DFT results

Crystal, Space group, Method, Remark, Formation energy per atom [eV per atom]
Mg4NiTl, I422, r2SCAN+rVV10, -, 0.01
WCu4, "I4/m, #87", LDA, -, 0.38
NaTi2BiO6, "R3, #146", RPA@r2SCAN, -, -2.59
Be2SrAs2, "P-3m1, #164", SOGGA, -, -0.55
Ti4ZrV3C4, "R3m, #160", PET-OMAD-S (machine-learned potential), -, -0.60
TiHf2Ge6, "C222, #21", LDA, doubtful: it includes the strain energy of another functional's geometry, -0.51
K3MgCuBiO6, "C2, #5", r2SCAN+rVV10, doubtful: it includes the strain energy of another functional's geometry, -1.59
Be2Cd3Se5, "R3m, #160", MACE-MPA-0 (machine-learned potential), -, -0.58